formula; case; theory; remark; stable defect charge at EF − EV = 0, with EV that of a-HfO2 [e]; defect charge state with the Fermi level at the conduction band edge of amorphous HfO2 [e]
N_O defect near the interface between amorphous HfO2 and the amorphous SiO2 beneath it; a-HfO2 side, 1.3 Å from interface 1, site with 3 Hf nearest neighbors; r2SCAN; "one site in one model; shallow levels aren't counted; includes a wider rearrangement of the stack; a more oxidized form may be more stable"; 5; -1